Computed values

PBEsol predicts that NiRu5Ta2Ti2 [P4mm] (-1.2% axial strain in the [100] direction) has a volume of 14.2 Å³/atom.

LDA predicts that GaGeSbSe4 [I-4m2] has a volume of 22.8 Å³/atom.